Simulation summary

At the MACE-MPA-0 (machine-learned potential) level, YZr2Al4 in I4/mmm shows a heat of formation of -0.47 eV atom⁻¹.